First-principles data

Pt8Zn2Sb (space group C2/m)
functional: r²SCAN
plasma frequency: 3.54 eV
rms Fermi velocity: 3.37 ×10⁵ m/s
resistivity times mean free path: 15.1 ×10⁻¹⁶ Ω m²
lowest plasma frequency: 3.27 eV
highest plasma frequency: 3.99 eV
resistivity times mean free path along best axis: 12.7 ×10⁻¹⁶ Ω m²

In₂Ni₉V (space group P4/mmm)
functional: r²SCAN
plasma frequency: 2.45 eV
rms Fermi velocity: 2.26 ×10⁵ m/s
resistivity times mean free path: 22.5 ×10⁻¹⁶ Ω m²
lowest plasma frequency: 2.10 eV
highest plasma frequency: 2.61 eV
resistivity times mean free path along best axis: 20.7 ×10⁻¹⁶ Ω m²

ordered ScPtGa₀.₅Al₁.₅ (space group Cm)
functional: r²SCAN
plasma frequency: 3.99 eV
rms Fermi velocity: 5.48 ×10⁵ m/s
resistivity times mean free path: 18.1 ×10⁻¹⁶ Ω m²
lowest plasma frequency: 2.97 eV
highest plasma frequency: 4.93 eV
resistivity times mean free path along best axis: 12.0 ×10⁻¹⁶ Ω m²

SnZn₅Ag₄ (space group Immm)
functional: r²SCAN
plasma frequency: 7.10 eV
rms Fermi velocity: 11.0 ×10⁵ m/s
resistivity times mean free path: 11.1 ×10⁻¹⁶ Ω m²
lowest plasma frequency: 7.04 eV
highest plasma frequency: 7.16 eV
resistivity times mean free path along best axis: 10.8 ×10⁻¹⁶ Ω m²

Pt₂ScY₂ (space group P4/mbm)
functional: r²SCAN
plasma frequency: 2.53 eV
rms Fermi velocity: 3.23 ×10⁵ m/s
resistivity times mean free path: 26.9 ×10⁻¹⁶ Ω m²
lowest plasma frequency: 2.28 eV
highest plasma frequency: 2.97 eV
resistivity times mean free path along best axis: 18.1 ×10⁻¹⁶ Ω m²

ordered ScIn₁.₅Ga₁.₅ (space group Pmmm)
functional: r²SCAN
plasma frequency: 5.83 eV
rms Fermi velocity: 7.97 ×10⁵ m/s
resistivity times mean free path: 12.7 ×10⁻¹⁶ Ω m²
lowest plasma frequency: 5.54 eV
highest plasma frequency: 6.22 eV
resistivity times mean free path along best axis: 11.2 ×10⁻¹⁶ Ω m²

SrMgPtGa2 (space group Imm2)
functional: r²SCAN
plasma frequency: 5.06 eV
rms Fermi velocity: 6.17 ×10⁵ m/s
resistivity times mean free path: 13.2 ×10⁻¹⁶ Ω m²
lowest plasma frequency: 4.49 eV
highest plasma frequency: 5.60 eV
resistivity times mean free path along best axis: 12.4 ×10⁻¹⁶ Ω m²

Al₆PdCa₂ (space group P3̄m1)
functional: r²SCAN
plasma frequency: 4.62 eV
rms Fermi velocity: 6.41 ×10⁵ m/s
resistivity times mean free path: 15.6 ×10⁻¹⁶ Ω m²
lowest plasma frequency: 4.57 eV
highest plasma frequency: 4.73 eV
resistivity times mean free path along best axis: 15.1 ×10⁻¹⁶ Ω m²

Pd₇Sc₄Ge₆ (space group Im3̄m)
functional: r²SCAN
plasma frequency: 2.57 eV
rms Fermi velocity: 2.72 ×10⁵ m/s
resistivity times mean free path: 22.2 ×10⁻¹⁶ Ω m²

Y3Pd12Sb (space group P4/mmm)
functional: r²SCAN
plasma frequency: 3.07 eV
rms Fermi velocity: 4.77 ×10⁵ m/s
resistivity times mean free path: 27.7 ×10⁻¹⁶ Ω m²
lowest plasma frequency: 2.58 eV
highest plasma frequency: 3.30 eV
resistivity times mean free path along best axis: 25.0 ×10⁻¹⁶ Ω m²

Au₇Pd₅ (space group C2/m)
functional: r²SCAN
plasma frequency: 5.58 eV
rms Fermi velocity: 7.59 ×10⁵ m/s
resistivity times mean free path: 12.3 ×10⁻¹⁶ Ω m²
lowest plasma frequency: 4.91 eV
highest plasma frequency: 5.98 eV
resistivity times mean free path along best axis: 9.92 ×10⁻¹⁶ Ω m²

InIrHf (space group P6̄2m)
functional: r²SCAN
plasma frequency: 1.64 eV
rms Fermi velocity: 2.47 ×10⁵ m/s
resistivity times mean free path: 48.8 ×10⁻¹⁶ Ω m²
lowest plasma frequency: 1.48 eV
highest plasma frequency: 1.72 eV
resistivity times mean free path along best axis: 48.5 ×10⁻¹⁶ Ω m²

Pd₂Ni₂Ti₂HfAs₄ (space group Pm)
functional: r²SCAN
plasma frequency: 0.85 eV
rms Fermi velocity: 1.60 ×10⁵ m/s
resistivity times mean free path: 120 ×10⁻¹⁶ Ω m²
lowest plasma frequency: 0.52 eV
highest plasma frequency: 1.06 eV
resistivity times mean free path along best axis: 75.8 ×10⁻¹⁶ Ω m²

PtNi₆ (space group C2/m)
functional: r²SCAN
plasma frequency: 5.93 eV
rms Fermi velocity: 3.49 ×10⁵ m/s
resistivity times mean free path: 6.58 ×10⁻¹⁶ Ω m²
lowest plasma frequency: 5.55 eV
highest plasma frequency: 6.53 eV
resistivity times mean free path along best axis: 5.16 ×10⁻¹⁶ Ω m²

Mn₃Nb₃C (space group I4₁md)
functional: r²SCAN
plasma frequency: 1.48 eV
rms Fermi velocity: 1.60 ×10⁵ m/s
resistivity times mean free path: 40.6 ×10⁻¹⁶ Ω m²
lowest plasma frequency: 1.18 eV
highest plasma frequency: 1.60 eV
resistivity times mean free path along best axis: 35.2 ×10⁻¹⁶ Ω m²

Zn₄Ag₅Ca₂ (space group Fmmm)
functional: r²SCAN
plasma frequency: 5.15 eV
rms Fermi velocity: 7.15 ×10⁵ m/s
resistivity times mean free path: 14.5 ×10⁻¹⁶ Ω m²
lowest plasma frequency: 4.63 eV
highest plasma frequency: 5.76 eV
resistivity times mean free path along best axis: 12.0 ×10⁻¹⁶ Ω m²